First-principles data

1. Ti2TaAl intermetallic (Cmcm, No. 63): r²SCAN mean imaginary part of the interband dielectric function from 800 to 2500 nm 43
2. Ba2Pt intermetallic (Fm-3m, No. 225): r²SCAN mean imaginary part of the interband dielectric function from 800 to 2500 nm 25
3. NbNiRhZn intermetallic (I-4m2, No. 119): r²SCAN mean imaginary part of the interband dielectric function from 800 to 2500 nm 41
4. HfNbSe4 (C2/m): r2SCAN+rVV10 mean imaginary part of the interband dielectric function from 800 to 2500 nm 7.8
5. SrRuSn4 intermetallic (I4/mcm, No. 140): r²SCAN mean imaginary part of the interband dielectric function from 800 to 2500 nm 23
6. Sc2Zn16Ge (R3m): r²SCAN mean imaginary part of the interband dielectric function from 800 to 2500 nm 49
7. Nb2CrMn3 (R-3m): r²SCAN mean imaginary part of the interband dielectric function from 800 to 2500 nm 42
8. PaCoGeH (P-6m2, No. 187): r²SCAN mean imaginary part of the interband dielectric function from 800 to 2500 nm 21
9. tantalum molybdenum gallium carbide TaMo3Ga2C2 (P3m1, No. 156): r²SCAN mean imaginary part of the interband dielectric function from 800 to 2500 nm 36
10. ScTa4C4 (I4/m): r²SCAN mean imaginary part of the interband dielectric function from 800 to 2500 nm 36
11. LaMn2Al9 intermetallic (P6/mmm, No. 191): r²SCAN mean imaginary part of the interband dielectric function from 800 to 2500 nm 34
12. lanthanum nickel palladium phosphide LaNiPdP2 (P4/nmm, No. 129): r²SCAN mean imaginary part of the interband dielectric function from 800 to 2500 nm 30
13. Au8ZnSn2 intermetallic (C2/m, No. 12): r²SCAN mean imaginary part of the interband dielectric function from 800 to 2500 nm 61
14. Nb4AlC3 (P63/mmc): r²SCAN mean imaginary part of the interband dielectric function from 800 to 2500 nm 20
15. Mg2ZrIn3 intermetallic (Cmmm, No. 65): r²SCAN mean imaginary part of the interband dielectric function from 800 to 2500 nm 31
16. ytterbium osmium phosphide YbOs2P2 (I4/mmm, No. 139): r²SCAN mean imaginary part of the interband dielectric function from 800 to 2500 nm 26
17. Sc3NiPd2Sn3 intermetallic (P-62m, No. 189): r²SCAN mean imaginary part of the interband dielectric function from 800 to 2500 nm 24
18. V3Co4Ga intermetallic (P4/mmm, No. 123): r²SCAN mean imaginary part of the interband dielectric function from 800 to 2500 nm 26
19. SnTe2Se (Cmcm, No. 63): r2SCAN+rVV10 mean imaginary part of the interband dielectric function from 800 to 2500 nm 35
20. Hf2Zn2Ga intermetallic (Cmmm, No. 65): r²SCAN mean imaginary part of the interband dielectric function from 800 to 2500 nm 35
21. scandium magnesium boride ScMgB4 (Immm, No. 71): r²SCAN mean imaginary part of the interband dielectric function from 800 to 2500 nm 13
22. SrMgAu10 intermetallic (Pmmm, No. 47): r²SCAN mean imaginary part of the interband dielectric function from 800 to 2500 nm 30
23. Sr2NiSi2 (C2/m): r²SCAN mean imaginary part of the interband dielectric function from 800 to 2500 nm 15
24. SrNiCuAl5 (Imm2): r²SCAN mean imaginary part of the interband dielectric function from 800 to 2500 nm 26